First-principles data

compound & space group & case & functional & remark & net magnetization [μB per atom] \\
\hline
VTe & No. 63 & uniaxial strain ε = +2.4% along [100] & PBEsol & - & 0.00 \\
Hf$_{4}$CrC$_{2}$N$_{3}$ & No. 107 & - & HSE06 & not the ground state & 0.28 \\
CrAl$_{3}$ & No. 139 & - & PBEsol & - & 0.00 \\
Sc$_{3}$CoPt$_{2}$ & No. 123 & under biaxial strain of +1.5% in the (001) plane & LDA & doubtful & 0.02 \\
MgV$_{2}$O$_{5}$ & No. 63 & uniaxial strain ε = +2.4% along [001] & HSE12 & - & 0.25 \\
GaGdO$_{3}$ & No. 63 & - & r²SCAN & - & 1.40 \\
Ir$_{2}$CoPdSi$_{2}$ & No. 156 & - & r²SCAN & - & 0.18 \\
TaCo3 & Pmmn & - & HSE06 & - & 1.01 \\
K$_{2}$CrSe$_{2}$ & No. 72 & - & r²SCAN & not the ground state & 0.80 \\
RuFe3Cd4 & P4/mmm & - & PBEsol & - & 1.01 \\
Mn$_{2}$Ru$_{3}$Zn & No. 164 & - & BEEF-vdW & - & 0.81 \\
RuCo$_{2}$NiAl$_{4}$ & No. 123 & (100) biaxial strain, ε$_{∥}$ = +2.4%, ε$_{⊥}$ = 0 & HSE03 & - & 0.22 \\